First-principles data

AgIn4AlSe8 (P-42m) by DFT-r2SCAN → lowest optical phonon at the zone centre (negative if imaginary) 33.80 cm⁻¹, mean lattice thermal conductivity at 300 K 1.875 W/(m K), lattice thermal conductivity across the c axis at 300 K 2.348 W/(m K), lattice thermal conductivity along the c axis at 300 K 0.929 W/(m K), mean lattice thermal conductivity at 300 K with a single isotope of each element 1.888 W/(m K)
Sc3InN4 (Pm-3m), under an applied pressure of 5 GPa by optB86b-vdW → volume 11 Å³/atom
wurtzite gallium monoarsenide, +3% (11-20) biaxial strain by DFT-HSE06 → strain normal to the (11-20) plane -1.321 %
Al2SbAs (P-4m2), 2 + 2 superlattice by mBJ → calculated band gap 1.7 eV
Ga7As6P (I-4m2) by DFT-HSE06 → calculated band gap 1.5 eV
V3P (Pm-3n) by optB88-vdW → formation energy -0.6 eV/atom
SrLa2TiO6 (C2/m) by DFT-PBEsol → calculated smallest direct gap 3.220 eV
Ra2ZnTeO6 (Fm-3m) by DFT-r2SCAN → electron effective mass 0.20 m_e
Zr4NiRu (I422) by mBEEF → density of states within about 0.2 eV of the Fermi level 1.179 states/eV per atom
Sn2PbGeSe8 (P2/m) by rev-vdW-DF2 → density of states within about 0.4 eV of the Fermi level 0.549 states/eV per atom
La4NiIn3 (Pmm2) by HSE12s → calculated band gap 0.0 eV
1T-palladium diselenide (P-3m1) by DFT (LDA) → lowest optical phonon at the zone centre (negative if imaginary) 117.8 cm⁻¹
In2TeS4 (C2/m), -2.25% biaxial strain in the (001) plane by r2SCAN+D3(BJ) → calculated smallest direct gap 1.564 eV
CuAu-ordered GaAlAs2 (P-4m2), under an applied pressure of 2 GPa by DFT (LDA) → volume 22 Å³/atom
Hg3SSe2 (P31m) by Stillinger-Weber (force field) (remark: without LO-TO splitting) → highest zone-center phonon 336 cm-1
In3AlSe6 (R3), +1.5% (0001) biaxial strain by r2SCAN+SOC → energy relative to the unstrained cell 4.631 meV/atom, mean in-plane stress, positive in tension 1.968 GPa